First-principles data

According to scalar-relativistic r²SCAN, the isolated neutral In–La diatomic system (lowest electronic state found, relative to the separate atoms) (remark: not checked against measurements; r2SCAN's free La atom has a configuration that isn't the lowest in CCSD(T)) has a pair interaction energy at an interatomic distance of 1.8 Å of 13.74 eV, a pair interaction energy at an interatomic distance of 2 Å of 5.838 eV, a pair interaction energy at an interatomic distance of 2.2 Å of 1.988 eV, a pair interaction energy at an interatomic distance of 2.4 Å of 0.135 eV, a pair interaction energy at an interatomic distance of 2.6 Å of -1.011 eV and a pair interaction energy at an interatomic distance of 2.8 Å of -1.548 eV.

According to rev-vdW-DF2, the band of the antisymmetric Mo-Cl stretch of Cl bonded to Mo (the higher in wavenumber of 2 such; one mode per cell) at the reacting site before the step O-MoCl4* + NH3 → O-MoCl3(NH2)* + HCl (earlier: MoCl5 binds at O-H and loses Cl as HCl) on α-cristobalite SiO2(101) with a single-silanol density of 4.9 nm⁻² (1.6 nm² cell) (remark: not checked against measurements) has an infrared intensity per cell for polarization perpendicular to the surface of 0.3 km/mol.

According to ωB97M-V//r²SCAN+rVV10, butanal adsorbed on hydroxylated anatase TiO2(001), with 4.7 terminal OH per nm² (coverage 0.78 per nm², intact) (remark: not checked against measurements; the real surface's reconstruction is left out; at best metastable, as a reacted form is lower in r2SCAN+rVV10; a bond of the surface opens) has an Ead (negative values indicate attraction to the surface) of -0.88 eV.

According to HSE06 on r²SCAN geometries, an In atom (neighbours O at 2.15, 2.20, 2.20 and 2.30 Å; nearest metal Zn at 2.64 Å; 3.83 Å from the defect) with the most spin in its sphere at an O vacancy (charge +1; the missing O was bonded to 3 In and 1 Zn; nearest metals In at 2.3 Å, In at 2.4 Å, Zn at 2.5 Å, In at 2.8 Å and Ga at 3.0 Å) in amorphous multicomponent oxide with In, Ga and Zn cations in a mole ratio of 2:1:3 (remark: a learned potential made the glass; this form is never the stable one in HSE06) has a site-projected s spin magnetisation (PAW sphere) of 0.181 electrons, a p-projected spin density integrated over the atomic PAW sphere of 0.104 electrons and a d component of the site-projected spin magnetisation (PAW sphere) of 0.004 electrons.

According to r²SCAN-D4//ωB97X-D3(BJ), gaseous Mo(CO)(PMe3)⁺ (sextet, cation of: carbonyl(trimethylphosphine)molybdenum) has a quartet-state electronic energy with respect to the sextet state of 0.09 eV.

At the r²SCAN+rVV10 level, tris(dimethylamino)silane adsorbed on a full inhibitor layer of aniline (bound by aniline → C6H6N* + ½ H2; 2.0 per nm²), less one molecule per cell, on clean W(110) (1.48 nm² cell) (remark: not checked against measurements) shows an adsorption energy for molecular (undissociated) adsorption, negative if favourable of -1.74 eV.

At the HSE06 ΔSCF level, an O atom (bonded to 2 Si at 1.66 to 1.68 Å with an angle of 120°; 1.5 Å from the defect's centre; 0.3 Å into the Si from the interface) at a Si vacancy (charge 0; 1.0 Å into the Si from the interface) in a stack of SiO2-covered Si(110) (remark: atoms' shifts narrowly missed their lab check; one small model of the interface; atoms move off their sites; includes this model's interface dipole) shows a ΔEB(O 1s) referenced to the average line position inside the a-SiO2 layer without the defect of -0.86 eV.

According to DFT-r2SCAN, Ru [Fm-3m] (in tension along [100], other stresses relaxed) (remark: past the first instability in r2SCAN) has a volumetric strain at a tensile strain of 22.5% of 10.7 %, a volumetric strain at a tensile strain of 25% of 11.9 %, a volumetric strain at a tensile strain of 27.5% of 13.0 % and a volumetric strain at a tensile strain of 30% of 14.2 %.

At the DFT-r2SCAN level, an O atom (bonded to 3 Ga; 2.58 Å from the defect) at an O vacancy (charge +2; the missing O was bonded to 1 In and 2 Ga; nearest metals Ga at 1.9 Å, Ga at 2.2 Å, In at 2.7 Å, Ga at 3.2 Å and Zn at 3.5 Å) in a-InGaZnO4 (low density, 5.24 g/cc) (remark: such values missed their lab check; a learned potential made the glass) shows a ¹⁷O quadrupole coupling constant (C_Q) of 6.79 MHz and a quadrupolar asymmetry parameter ηQ of 0.36.

According to HSE06-D3(BJ)//r²SCAN+rVV10 with a ωB97M-V cluster correction, the etch step (*Si)SiH(OH)2 + HCl(g) → *SiH + SiHCl(OH)2(g) (HCl breaking the last Si-Si back bond) on Si(111) with a monolayer of H (one on each outermost Si atom) (1.15 nm² cell) (remark: not checked against measurements) has an E_ads of the reactant (negative if bound) of -0.27 eV, an energy of the separated products relative to the separated reactants of -0.84 eV, a final-state energy relative to the separated reactants (products still adsorbed) of -1.13 eV and an energy required to desorb the volatile reaction product of 0.29 eV.

At the r²SCAN+rVV10 level, 6.25 cat.% La + 6.25 cat.% Y co-doped tetragonal HfO2 (P42/nmc) with compensating O vacancies on 3.12% of O sites (stress-free, one quasi-random Hf28La2Y2O62 cell) (remark: the tetragonal cell is distorted, and is tetragonal only on average) shows a density of 9.902 g/cm3 and an effective frequency of the polar phonons of 224 cm-1.

According to DFT-PBEsol, a 4-atom tungsten nucleus on the surface of monolayer MoTe2 (unreacted with the surface) (remark: the same calculation in r2SCAN+rVV10 missed its lab check; rests on an intact structure that is metastable against reacting with the surface) has an energy of the heaped or upright form less the flat-lying form of -1.06 eV.

At the ωB97X-D3(BJ) level, gaseous Cu(PMe3) (name: (trimethylphosphine)copper) shows a Hirshfeld atomic charge of Cu of -0.20 e, a Hirshfeld charge on the trimethylphosphine ligand of 0.20 e, a Hirshfeld spin population ρ_spin(Cu) of 0.88 and a Hirshfeld spin on the P(CH3)3 fragment of 0.13.

At the DFT-r2SCAN level, Al substituting for Co at the coincidence interface of Si-terminated CoSi2(111) with Ta-terminated WC-type TaN(0001) (substituting for Co 1.5 Å from the interface plane, one solute atom per 0.86 nm², matched at 7:12 surface cells, rotated by 10.9°, TaN strained by -2.2% and -2.2%) (remark: not checked against measurements; an idealized interface, with no sites tried inside the TaN) shows an impurity segregation energy with respect to a substitutional lattice site in bulk CoSi2 (negative if bound) of -1.02 eV.

At the PBE0-D3(BJ)/SMD//B3LYP-D4 level, the aqueous cleavage of the In-Sb bond of In(OH)2(H2O)-SbH2 (a cluster model of InSb) by water (3 further explicit waters, in pure water, hydrolysis) (remark: this method missed its lab check; the change with temperature is unreliable; the metal has fewer neighbors than in many solids, so may react far more easily than its film; the metal may hold too few waters; ωB97M-V's barriers on metals are below measured ones) shows a log10 of the Eyring rate constant per bond (s⁻¹) in pure water at 80 °C of -5.4 and a log10 of the Eyring rate constant per bond (s⁻¹) in pure water at 160 °C of -3.4.

At the DD-PBE0 level, interstitial N2 in amorphous In-Zn-O (In:Zn = 1:5) (at a site beside a void where it rests at charge 0 as an N2 molecule, with N bonded to Zn at 2.33 Å, Zn at 2.47 Å, and N bonded to Zn at 2.40 Å, Zn at 2.45 Å, Fermi level at the conduction band minimum, against N2 gas) (remark: a learned potential made the glass; not checked against measurements; without dispersion; one site in one model) shows a formation energy in charge state 0 of 2.57 eV.

According to DFT-r2SCAN, (In,Ta)-codoped HfO2 in the non-polar Pbcn phase, with In on 6.25% and Ta on 6.25% of cation sites (stress-free, one quasi-random Hf28In2Ta2O64 cell) (remark: not checked against measurements) has a smallest of the three pseudocubic lattice parameters of 4.896 angstrom, a pseudocubic lattice parameter bpc, with apc ≤ bpc ≤ cpc of 5.220 angstrom and a longest pseudocubic axis of 5.746 angstrom.

According to DFT-r2SCAN, an O atom (bonded to 2 In and 2 Zn; 3.58 Å from the defect) at an O vacancy (charge 0; the missing O was bonded to 1 In and 3 Zn; nearest metals Zn at 1.7 Å, In at 1.9 Å, Zn at 1.9 Å, Zn at 2.2 Å and Zn at 3.0 Å) in amorphous indium-zinc oxide (1:3 In:Zn) (remark: such values missed their lab check; a learned potential made the glass; it may ionize in a larger cell; the sign means little, as η is near 1) has a ¹⁷O quadrupole coupling constant (C_Q) of 3.70 MHz and a quadrupolar asymmetry parameter ηQ of 0.97.

At the B2GP-PLYP-D3(BJ)//ωB97X-D3(BJ) level, the gas-phase ion-pair formation e⁻ + Hdmap → CH2NMe2⁺ + CH3CHOH⁻ + e⁻ (parent molecule: 1-dimethylamino-2-propanol) (remark: not checked against measurements) shows a thermochemical reaction threshold ΔE(0 K) of 9.11 eV.

At the LAK level, LaPd3S4 [Pm-3n] (r2SCAN structure) shows a ρ₀ × λ, isotropic constant electron mean free path of 29.4 ×10⁻¹⁶ Ω m².

According to ωB97M-V/C-PCM//B3LYP-D4, Ge-O bond breaking by HF(aq) plus H3O⁺(aq) in GeO2 modeled as a Ge(OH)3-OGeH3 cluster (3 further explicit waters, etchant at 1 mol/L, its parts already together, a second alternative to the lowest path found, associative path) (remark: this method missed its lab check) has a ΔG‡ at 25 °C (maximum rise in G from the reactants or any prior minimum) of 46.9 kJ mol⁻¹.

At the rev-vdW-DF2 level, an ordered monolayer of the thiol C12H26S (R-SH → RS* + H*, R = dodecyl, H* on a surface anion) on bare Cu2O(111) (remark: not checked against measurements; a non-stoichiometric surface may be more stable; a small difference, which magnifies errors; at one density or more, the molecules pull a cation off the surface, and may etch it; at one density or more, includes a rearrangement of the surface) shows a differential reaction energy per molecule from 3.23 to 4.84 molecules/nm² (negative = favorable) of -2.5 eV.

At the r²SCAN ΔSCF on r²SCAN+rVV10 geometries level, a C atom (bonded to 3 H and C; one of 2 alike) of intact adsorbed acetone on clean RuAl(110) surface (coverage 1.00 per nm²) (remark: not checked against measurements) shows a core-level C 1s binding-energy shift (relative to C bonded to 3 H and C in gaseous acetone, after adding the adsorbate-free surface's work function) of -1.85 eV, an initial-state part of the C 1s shift (relative to C bonded to 3 H and C in gaseous acetone, after adding the adsorbate-free surface's work function) of 0.78 eV and a final-state (screening) part of the C 1s shift (relative to C bonded to 3 H and C in gaseous acetone, after adding the adsorbate-free surface's work function) of -2.63 eV.

According to harmonic transition-state theory on r²SCAN+rVV10//rev-vdW-DF2, the surface reaction SiH3SiH2SiH2(a) → SiH2SiH2(a) + SiH3(a) over Ni-terminated Ni2Si(100) (δ phase, axes b < a < c) (remark: the same calculation in rev-vdW-DF2 missed its lab check on barriers; an earlier saddle may be higher) has a log₁₀(k_−1/s⁻¹), reverse step, per site with θ = 1 for each reacting adsorbate, T = 300 °C of 5.1.